crystal, symmetry, theory, remark, ΔHf [eV/atom]
Nb₄Co₃Ni₃Ga₂, "Pm, no. 6", AM05, doubtful: it includes the strain energy of another functional's geometry, -0.33
BaCuZn₂, "Cmcm, no. 63", r2SCAN, -, -0.19
Ta₃TiW₂C₃, "P3m1, no. 156", MACE-MPA-0 (machine-learned potential), -, -0.48
LaGaAsBi, "C222₁, no. 20", PBEsol, -, -0.71
CoNiO3, R-3, PBEsol, -, -1.02
ZnPb₄Te₂Se₃, "Cm, no. 8", WC, doubtful: it includes the strain energy of another functional's geometry, -0.42
C₃H₅ClN₂S, "P2₁/c, no. 14", r²SCAN+D3(BJ), -, -0.17
Sr₂VSe₄, "I4/mmm, no. 139", r2SCAN, -, -1.54
SrAg₂GeS₂Se₂, "P2₁2₁2, no. 18", LDA, doubtful: it includes the strain energy of another functional's geometry, -0.73
CoRu6Cu5, Immm, r2SCAN, -, 0.38
CsLuO₂, "R3̄m, no. 166", LDA, doubtful: it includes the strain energy of another functional's geometry, -3.00
Pt3Ni2CuAl6, Cmmm, LAK, doubtful: it includes the strain energy of another functional's geometry, -0.74
LaCuSTe, "R3̄m, no. 166", HSE06, doubtful: it includes the strain energy of another functional's geometry, -1.45
Mg₂Al₂FeS₆, "C2/m, no. 12", HSE06, doubtful: it includes the strain energy of another functional's geometry, -1.22
Co₂Sn₃, "C2/m, no. 12", PET-OMat-S (machine-learned potential), -, 0.06
MgMnPd₆, "I4mm, no. 107", r²SCAN+rVV10, doubtful: it includes the strain energy of another functional's geometry, -0.42